Simulation summary

compound; system; method; bond distance R(Ga–O) [Å]; shortest Ga–N bond length [Å]; largest bond length d(Ga–N) [Å]
GaN(10-10), with one OH on each top Ga and one H on each top N; "surface Ga atom (bonded to O and 3 N; 1.7 Å below the surface's top heavy atom; one of 6 alike)"; r2SCAN+rVV10; 1.82; 1.94; 1.95